{"formula": "rock salt-structured TaC(001)–Co(0001) interface", "xc": "r2SCAN+rVV10", "remark": "this method failed its lab check", "work of separation [J m⁻²]": 3.17, "interfacial work of adhesion (bounded above by 2γ of the metal) [J m⁻²]": 3.17, "wetting angle [°]": 76}
{"formula": "film of face-centered cubic Au(110) on tetragonal InGaAs2(100) [zincblende (110)]", "xc": "r2SCAN+rVV10", "shortest interatomic distance across the interface [Å]": 2.46, "interface dipole (ID) [eV]": 0.47}
{"formula": "C-on-As substitutional defect at the interface of AlAs on (001)-oriented GaAs", "case": "1.56×10¹⁴ per cm²", "xc": "HSE06", "E_seg (relative to bulk GaAs) [eV]": -0.46, "E_seg (relative to bulk AlAs) [eV]": -0.14, "impurity transfer energy from bulk GaAs to bulk AlAs [eV]": -0.32}
{"formula": "C54-TiSi2(311)/Si(111) interface with W substituted for Ti", "case": "1.3×10¹⁴ per cm²", "xc": "HSE06", "remark": "a nearly equal site gives another shift; the contact is strongly strained; an idealized interface; the same calculation in r2SCAN failed its lab check", "E_seg (bulk C54-TiSi2 → interface) [eV]": 0.16}
{"formula": "O_C at the TiC(111)/4H-SiC(0001) interface", "case": "3.05×10¹⁴ per cm²", "xc": "r2SCAN", "remark": "a lone dopant may differ; an idealized interface; this method failed its lab check on Si and Ge", "ΔE(X_C, 4H-SiC bulk) vs. main interface site [eV]": 3.63, "E(X_C, sixth atomic layer, 4H-SiC) − E(main interface site) [eV]": 3.62, "relative energy of the dopant substituting for C in the fourth 4H-SiC atomic layer, referenced to the main interface site [eV]": 3.80, "substitutional impurity energy on the C site in the second atomic layer of 4H-SiC, relative to the main interface site [eV]": 2.05, "site energy when replacing carbon in the second atomic layer of TiC, with the main interface site taken as zero [eV]": 0.00, "E(C site, bulk TiC) − E(main interface site) [eV]": -0.60}
{"formula": "amorphous SiO2/largely crystalline HfO2 with an oxide layer whose cations are 50% Al and 50% Ca", "xc": "r2SCAN", "remark": "a learned potential made the glass", "V_th shift [V]": -0.407, "added thickness [Å]": 1.993, "energy difference ΔE per cation relative to the parent oxide crystal [eV]": -0.230}
{"formula": "P-6m2 TaN(10-10) on P63/mmc MoTe2(0001)", "xc": "r2SCAN+rVV10 with HSE06 band edges", "remark": "this method failed a lab check: a barrier's change between two metals on one substrate", "electron injection barrier [eV]": 0.94, "hole injection barrier [eV]": 0.26}
{"formula": "orthorhombic BiInO3(100)/cubic GaAs(110) heterostructure", "xc": "r2SCAN+rVV10 with HSE06 band edges", "valence band offset ΔE_v (positive if lower in GaAs) [eV]": -1.95}